DFT results

HCl adsorbed on Si-terminated IrSi(011) (axes b < a < c) precovered with 10.2 P per nm², 1.57 nm² cell by rev-vdW-DF2 -> d_Cl–H of the adsorbed species 1.32 Å